DFT results

Compound  Method  Energy relative to the starting structure [eV]
Si: the Si(001) surface with 2 Sn and 2 H added, structure 0763d7  Ours   (PBEsol)  -1.96
Al2O3: α-Al2O3 with 1 N added and 3 O removed, in charge state +1, structure 148709  Ours   (PBEsol)  -0.08